Simulation summary

With GGA-PBE, we obtain for the cubic RuFe (110) surface (space group Pm-3m, cubic) (4.2 Å thick film) a work function of 4.7 eV.
Calculations on an ultrathin sheet of rhombohedral WSSe (space group R3m, rhombohedral) (4 layers thick) with revPBE (remark: doubtful) yield a work function of 3.1 eV.